DFT results

Calculations on CdSnAsSb(010) (Cc) (film thickness 9.0 Å) with HSE (remark: doubtful: it includes the strain energy of another functional's geometry) yield an E$_{surf}$ of 0.45 J m⁻². Calculations on a (100) thin film of SrLa$_{4}$Pt$_{4}$ (thickness: approx. 10 Å, indexing: ordered cell) with GGA-PBEsol yield an electronic density of states near the Fermi level (within about 0.2 eV) of 0.633 states/eV per atom. Calculations on MnIr$_{4}$ (I4/m) with rev-vdW-DF2 (remark: not the ground state) yield a total magnetic moment per atom of 0.54 μ_B/atom. With PBEsol+DMFT, we obtain for W$_{2}$Fe$_{3}$P(10-10) (P6$_{3}$/mmc) (film thickness 8.2 Å) a calculated bandgap energy of 0.00 eV. Calculations on Ge$_{Si}$ in Ta$_{2}$MoSi$_{2}$ (P4/mbm) (sublattice concentration 1/12) with r²SCAN yield a lattice constant a of 6.561 Å, a c-axis lattice parameter of 3.544 Å, a ⟨d$_{NN}$⟩ (dopant site, 9-fold coordination) of 2.625 Å and a volumetric strain based on volume per atom of 0.491 %. With r²SCAN, we obtain for Sn$_{Ga}$ in PtPdAgGa (P4mm) (sublattice concentration 1/8) a substitutional energy of 1.06 eV. Calculations on In$_{2}$MnMoO$_{6}$ (R3) with PET-OMat-S (machine-learned potential) yield an incompressibility of 141 GPa. With HSE, we obtain for RhSn(11-20) (P6$_{3}$/mmc) (film thickness 7.8 Å) a calculated bandgap energy of 0.00 eV.